{"formula": "Fe3O2F5", "sg": "C2", "xc": "r2SCAN+U", "calculated electronic band gap [eV]": 2.57}
{"formula": "BaBeSi", "sg": "P63/mmc", "xc": "DFT (r2SCAN)", "magnetization M [μB/atom]": 0.00}
{"formula": "Pt2IrTe4", "sg": "R-3m", "xc": "r2SCAN+rVV10", "formation energy from the elements [eV per atom]": -0.34}
{"formula": "B1 baria", "experiment": "smallest direct gap 3.98 eV (NaCl type, single crystal, 2 K, direct gap at X point)", "xc": "evGW0 from r2SCAN", "lowest direct quasiparticle bandgap at the evGW₀ level [eV]": 4.06}
{"formula": "HgPdS2", "sg": "P21/c", "xc": "DFT (r2SCAN)", "density [g/cm^3]": 7.37, "decomposition energy ΔE_d (compound minus competing phases) [meV per atom]": 9, "E_coh [eV per atom]": 2.96}
{"formula": "NiZrI6", "sg": "R3", "xc": "r2SCAN+rVV10", "remark": "the magnetic order is undecided", "magnetization M [μB/atom]": 0.25}
{"formula": "Gd2ReB6", "sg": "Pmma", "xc": "DFT-PBE", "magnetization M [μB/atom]": 1.50}
{"formula": "MnPtO3", "sg": "Imm2", "xc": "DFT (r2SCAN)", "atomic volume [Å³ per atom]": 10.9}
{"formula": "ScMoO3", "sg": "R-3", "xc": "DFT (r2SCAN)", "magnetization M [μB/atom]": 0.00}
{"formula": "CsCoI4", "sg": "P-1", "xc": "r2SCAN+U+rVV10", "atomic volume [Å³ per atom]": 41.6}
{"formula": "Cs3Sn2Br7", "sg": "I4/mmm", "xc": "DFT (r2SCAN)", "magnetization M [μB/atom]": 0.00}
{"formula": "KTiBi", "sg": "P4/nmm", "xc": "DFT-PBE", "largest atom-resolved magnetic moment [μ_B]": 1.25, "μ_0M [T]": 0.00, "magnitude of the spin polarisation of the Fermi-level density of states [%]": 0.0, "energy advantage of parallel spin alignment over the best alternative arrangement [meV per magnetic atom]": 0.0}
{"formula": "InAlCm2O6", "sg": "P21/c", "xc": "DFT (r2SCAN)", "atomic volume [Å³ per atom]": 12.1}
{"formula": "ScMnSb", "sg": "P-62m", "xc": "DFT (r2SCAN)", "formation energy from the elements [eV per atom]": -0.67}
{"formula": "La2MgSb4", "sg": "P-4m2", "xc": "r2SCAN+rVV10", "atomic volume [Å³ per atom]": 30.6}
{"formula": "KAu3S2", "sg": "P63mc", "xc": "HSEsol", "magnetization M [μB/atom]": 0.00}
{"formula": "Na3Ba2V2Se8", "sg": "P2", "xc": "DFT (r2SCAN)", "calculated direct band gap [eV]": 0.47}
{"formula": "scandium sesquitelluride", "sg": "Fddd", "xc": "DFT (r2SCAN)", "formation energy from the elements [eV per atom]": -1.44}
{"formula": "K2NaInSb2", "sg": "Ibam", "xc": "DFT-PBE", "calculated direct band gap [eV]": 0.65}
{"formula": "CsCu2Cl3", "sg": "Cmcm", "xc": "DFT-PBE", "density [g/cm^3]": 3.55, "decomposition energy ΔE_d (compound minus competing phases) [meV per atom]": -4, "E_coh [eV per atom]": 3.00}
{"formula": "K2CuBe3P3", "sg": "P63mc", "xc": "r2SCAN+rVV10", "atomic volume [Å³ per atom]": 18.0}
{"formula": "Cs2PdI2Br4", "sg": "I4/mmm", "xc": "hybrid DFT (HSE06)", "calculated direct band gap [eV]": 1.44}
{"formula": "TlSr(NO2)3", "sg": "Cm", "xc": "DFT (r2SCAN)", "density [g/cm^3]": 3.93, "decomposition energy ΔE_d (compound minus competing phases) [meV per atom]": 171, "E_coh [eV per atom]": 4.06}
{"formula": "PbB2O3F2", "sg": "Pba2", "xc": "r2SCAN+rVV10", "atomic volume [Å³ per atom]": 10.5}